Formula & Space group & Case & Theory & Remark & Aggregate shear-wave velocity V_S [km/s] & Elastic Debye temperature θ_D [K] & observed \\
\hline
CoCu2Ni3 & P-3m1, trigonal & - & r2SCAN & - & 3.013 & 452.9 & - \\
CdNiPt4 & P4/mmm, tetragonal & - & PBEsol & - & 2.101 & 286.4 & - \\
MoTiV2 & Immm, orthorhombic & in the unit cell of TiV2Cr & PBEsol & - & 2.901 & 412.1 & - \\
ordered MnAl2.5Ga0.5 & Pbam, orthorhombic & - & PBEsol & not the ground state & 3.667 & 504.1 & - \\
Zn2CdHg2Se2Te3 & P1 & P1 order with 59% unlike pairs & PET-OMAD-S (machine-learned potential) & - & 1.581 & 171.4 & - \\
Ca2Ge4S3Se3 & P2/m, monoclinic & - & PBEsol & - & 3.077 & 363.2 & - \\
S2Ti & Pa-3, cubic & - & rev-vdW-DF2 & - & 3.330 & 426.4 & S2Ti (P-3m1): Debye temperature 234 K (powder, calorimetric, from T^3 term, counting one atom per formula unit, low-temperature heat capacity) \\
BeHgS5Zn3 & Imm2, orthorhombic & - & PBEsol & - & 2.560 & 318.4 & - \\
Cu3Pd5 & I4mm, tetragonal & in the unit cell of Ag5Cu3 & PBEsol & doubtful & 1.984 & 270.6 & - \\
TaW7 & C2/m, monoclinic & - & r2SCAN & - & 2.792 & 367.1 & - \\
PtSbSe & Pmn21, orthorhombic & - & r2SCAN & - & 1.802 & 213.8 & - \\
Se3SiYb4 & P2/c, monoclinic & - & PET-OMat-S (machine-learned potential) & - & 2.183 & 254.4 & - \\